DFT results

* trigonal Zr₆SnBi₂ [P31m, no. 157], neutral Zr vacancy (4-fold site), 27-atom host supercell: r²SCAN average outward relaxation of the first-neighbor shell around the defect -0.429 angstrom, maximum displacement of a host atom from its unrelaxed position 0.731 angstrom
* TiPdGe [P-62m], Pb substituting for Ge (next to 6 Pd and 3 Ti), 11.1% Pb: HSE (remark: doubtful: the average over energy may be far from the value at the Fermi level itself, and can even change the other way) electronic density of states near the Fermi level (within about 0.4 eV) 0.367 states/eV per atom
* trigonal potassium hexahydridosilicate (112̄0), 5.3 Å thin film: HSE computed VBM–CBM gap 2.26 eV
* TaRhCoZn [I-4m2]: LDA computed VBM–CBM gap 0.00 eV
* trigonal K₂Pb₂Ge₂O₇ [P3̄, no. 147]: GGA-PBEsol computed VBM–CBM gap 2.98 eV
* tetragonal FePt₂Ni [P4/mmm, no. 123], In at the Ni position, 1 of 8 replaced: HSE substitutional energy 0.08 eV
* orthorhombic Hf₆MnZn₅ [Immm, no. 71]: HSE computed VBM–CBM gap 0.00 eV
* tetragonal Y₂SiGeO₇ [P4₃, no. 78]: HSE compression modulus 150 GPa
* Sc2CrSbO8 [Cmmm], Ca substituting for Sc, 1 in 8: GGA-PBEsol substitutional energy 3.68 eV
* monoclinic Hf₂ZrCN₂ [C2/m, no. 12]: HSE12s electronic density of states near the Fermi level (within about 0.4 eV) 0.213 states/eV per atom
* tetragonal Ni₃Sn (100) [I4/mmm, no. 139], 7.5 Å thin film: PET-OMat-S (machine-learned potential) specific surface energy 1.68 J/m2
* Mg3Cd3S4Te2 [Cm], Zn substituting for Mg (site 1 of 3), 1 in 9: r²SCAN cell length a 15.68 angstrom, length of lattice vector b 4.241 angstrom, length of lattice vector c 10.10 angstrom, mean distance between the dopant and its 4 nearest neighbours 2.474 angstrom, relative change in volume per atom -0.746 %
* tetragonal YTaAl [P4/nmm, no. 129]: r²SCAN+SOC electronic density of states near the Fermi level (within about 0.4 eV) 0.779 states/eV per atom
* Al2B3N5 [Imm2]: GGA-PBEsol computed largest Eg near the Fermi energy 2.918 eV, computed energy separation between the highest filled and lowest empty states 2.918 eV
* anti-rutile dititanium nitride, C at the N position, 1 of 8 replaced: r²SCAN substitutional energy 1.97 eV
* orthorhombic Na₃BaCa₂Sb₂Bi [Amm2, no. 38]: HSE average electron effective mass 0.40 m_0
* orthorhombic BiGaO₃ (010) [Pmc2₁, no. 26], 11.8 Å thin film: LDA computed VBM–CBM gap 1.39 eV
* A15 Mo₃Ge, Co at the Ge position, 1 of 8 replaced: LDA electronic density of states near the Fermi level (within about 0.4 eV) 0.566 states/eV per atom
* monoclinic ordered In₀.₃₇₅Ga₀.₅Al₀.₁₂₅N [Pm, no. 6], neutral In self-interstitial, 32-atom host supercell: r²SCAN (remark: doubtful: the result may have an error that comes from the set-up or the analysis) maximum displacement of a host atom from its unrelaxed position 4.309 angstrom
* double perovskite MgLa₂GeO₆, Ta at the Mg position, 1 of 4 replaced: r²SCAN+D3(BJ)-ATM substitutional energy 4.89 eV
* tetragonal LaZn₃Si (100) [I4mm, no. 107], 6.2 Å thin film: BEEF-vdW workfunction 3.76 eV
* monoclinic Sc₅SbSe₅ (100) [C2/m, no. 12], 17.3 Å thin film: LDA electronic density of states near the Fermi level (within about 0.2 eV) 0.481 states/eV per atom
* tetragonal Ir₃Zn (100) [I4/mmm, no. 139], 3.8 Å thin film: HSE workfunction 4.93 eV
* monoclinic CaSc₄Se₅ [C2/m, no. 12], Y at the Sc position (site 1 of 2), 1 of 12 replaced: BEEF-vdW electronic density of states near the Fermi level (within about 0.4 eV) 0.513 states/eV per atom
* tetragonal YHfIr₂ (110) [P4/mmm, no. 123], 9.1 Å thin film: LDA workfunction 4.09 eV
* Ruddlesden-Popper Ba2SnO4 [I4/mmm], (100) surface, 8.3 Å film: GGA-PBEsol computed VBM–CBM gap 2.04 eV
* tetragonal Y₅ScCu₄ [P4/mmm, no. 123]: HISS electronic density of states near the Fermi level (within about 0.2 eV) 0.646 states/eV per atom
* tetragonal MgRh₂PdB [P4/mmm, no. 123], neutral antisite Rh on the Mg sublattice, 30-atom host supercell: GGA-PBEsol electronic density of states near the Fermi level (within about 0.4 eV) 0.775 states/eV per atom
* tetragonal ordered Ba₀.₇₅Ca₀.₂₅F₂ [I4/mmm, no. 139], neutral antisite Ca on the Ba sublattice (site 2 of 2), 24-atom host supercell: r²SCAN computed largest Eg near the Fermi energy 6.998 eV, computed energy separation between the highest filled and lowest empty states 6.998 eV
* cubic IrSbTe [P2₁3, no. 198], Pb at the Sb position, 1 of 8 replaced: r²SCAN computed largest Eg near the Fermi energy 0.758 eV, computed energy separation between the highest filled and lowest empty states 0.000 eV
* YNiSiN, (100) film, about 7 Å thick (on the ordered crystal's own axes), with Cu for the outermost Ni: GGA-PBEsol computed VBM–CBM gap 0.00 eV
* tetragonal LaPdSb₂ (100) [P4/nmm, no. 129], 6.7 Å thin film: r²SCAN workfunction 3.89 eV